monoclinic Rb4P2S6·6H2O (P21/c), (010) surface, outermost layer RbO, subsurface SH2 by DFT-r2SCAN => γ_surf 0.18 J m-2
Mn3Ge5 (P-4n2), (100) surface, ending in Ge (out of 3 Ge) over Ge, Ge, 2 Ge (out of 3 Ge), 6 Mn and 3 Ge by DFT-r2SCAN => γ_surf 1.11 J m-2
CsDyZnSe3 (Cmcm), (011) surface, ending in Zn over Se, Se, Se and Cs by r²SCAN+rVV10 => γ_surf 0.51 J m-2
L21 Ru2NbAl, (110) surface, outermost layer Ru2NbAl, subsurface Ru2NbAl by DFT-r2SCAN => γ_surf 2.79 J m-2
Rb2PdC2 (P-3m1), (10-10) surface, ending in Rb over PdC2 by DFT-r2SCAN => γ_surf 0.24 J m-2
orthorhombic silver tetrathioarsenate (Pmn21), (010) surface, outermost layer 2 S, subsurface 2 Ag by DFT-r2SCAN => γ_surf 0.18 J m-2
Ba2UO2(PO4)2 (P-1), (01-1) surface, ending in O over 2 O by DFT-r2SCAN => γ_surf 0.33 J m-2
Y3Si (Pnma), (010) surface, ending in Y over YSi by DFT-r2SCAN => γ_surf 1.17 J m-2
cubic MnCu4Sn (F-43m), (110) surface, outermost layer half a plane of Cu, subsurface MnCu2Sn by DFT-r2SCAN => γ_surf 1.41 J m-2
monoclinic double perovskite strontium cobalt tungstate, (010) surface, outermost layer O, subsurface O by r²SCAN+U => γ_surf 1.09 J m-2
hexagonal HoHSe (P-6m2), (11-22) surface, outermost layer half a plane of HoHSe, subsurface HoHSe by DFT-r2SCAN => γ_surf 1.05 J m-2
Ca2Pt2Ge (C2/c), (11-1) surface, ending in CaGe over Pt by DFT-r2SCAN => γ_surf 0.94 J m-2
monoclinic LiPrO2 (P21/c), (001) surface, outermost layer O, subsurface LiPrO by DFT-r2SCAN => γ_surf 1.30 J m-2
tetragonal Hf5Si4 (P41212), (110) surface, outermost layer Hf5Si4, subsurface 2 Si by DFT-r2SCAN => γ_surf 1.97 J m-2
Pt3B2 (R-3c), (01-12) surface, ending in Pt over B by DFT-r2SCAN => γ_surf 1.41 J m-2
hexagonal Mn3Ga, (10-11) surface, outermost layer 2 Mn, subsurface MnGa by DFT-r2SCAN => γ_surf 1.64 J m-2
fluorite-type copper dialuminide, (110) surface, outermost layer CuAl2, subsurface CuAl2 by DFT-r2SCAN => γ_surf 1.45 J m-2
K2MnP2S6 (P21/c), (011) surface, ending in KS2 over K by r²SCAN+rVV10 => γ_surf 0.19 J m-2
C12H10O2PbS2 (P21/c), (102) surface, ending in H over 2 H by r²SCAN+rVV10 => γ_surf 0.18 J m-2
monoclinic In2GeS4 (C2/m), (201) surface, outermost layer S, subsurface S and In by DFT-r2SCAN => γ_surf 0.16 J m-2
tetragonal Rb2KNiF6 (I4/mmm), (101) surface, outermost layer half a plane of K, subsurface Rb by r²SCAN+U => γ_surf 0.37 J m-2
V2C (Pnma), (001) surface, ending in V over half a plane of V and C by DFT-r2SCAN => γ_surf 3.53 J m-2
orthorhombic Rb2AgNbS4 (Fddd), (011) surface, outermost layer Rb, subsurface S by r²SCAN+rVV10 => γ_surf 0.22 J m-2
rhombohedral V5Al2C3 (R-3m), (01-12) surface, outermost layer Al, subsurface V, V, C and VC by DFT-r2SCAN => γ_surf 2.24 J m-2
rhombohedral tin triphosphide (R-3m), (0001) surface, outermost layer Sn, subsurface 3 P by DFT-r2SCAN => γ_surf 0.19 J m-2
witherite (BaCO3) (Pnma), (001) surface, ending in Ba over O by DFT-r2SCAN => γ_surf 0.57 J m-2
CuNbF6 (Fm-3m), (100) surface, ending in F over CuNbF4 by DFT-r2SCAN => γ_surf 0.12 J m-2
SiB6 (R-3m), (10-11) surface, ending in Si over B by DFT-r2SCAN => γ_surf 1.75 J m-2
tetragonal ThRhSi3 (I4mm), (100) surface, outermost layer ThRhSi3, subsurface ThRhSi3 by DFT-r2SCAN => γ_surf 1.36 J m-2
tetragonal AlTiN2 (P4/mmm), (100) surface, outermost layer half a plane of TiN, subsurface AlN by DFT-r2SCAN => γ_surf 2.48 J m-2
tetragonal CaMg4Si3 (P4/mmm), (001) surface, outermost layer half a plane of Ca, subsurface Si by DFT-r2SCAN => γ_surf 1.11 J m-2
wurtzite zinc monosulfide, (21-30) surface, outermost layer ZnS, subsurface ZnS by DFT-r2SCAN => γ_surf 0.51 J m-2